- Cu (space group Fm-3m), ordered alloy with Ir on 1 of 16 Cu sites, neutral Cu15Ir cell of symmetry Im-3m, in tension along [110], other stresses relaxed: RPBE (remark: not checked against measurements; earlier instabilities weren't tested) ideal tensile strength (first peak of the true stress) 4.81 GPa, engineering tensile strain at the peak stress 7.5 %, change in the ideal tensile strength from the pure host's 8.5 %
- isolated Ti atom adsorbed on the clean α-Al$_{2}$O$_{3}$(0001) surface: rev-vdW-DF2 (remark: the same calculation in r2SCAN+rVV10 missed its lab check on barriers) hopping diffusion barrier in the easiest direction 0.974 eV